- CaCu2In (P4/mmm, No. 123): PET-OMAD-S (machine-learned potential) formation energy 0.0 eV/atom
- calcium squarate (I41/amd, No. 141): r2SCAN+D3(BJ) formation energy -1.3 eV/atom
- ordered TaSi0.5Ge0.5 (Cmmm, No. 65): r2SCAN formation energy -0.1 eV/atom
- NiCu3Ag2 (P-3m1, No. 164): MS2 (remark: doubtful: it includes the strain energy of another functional's geometry) formation energy 0.2 eV/atom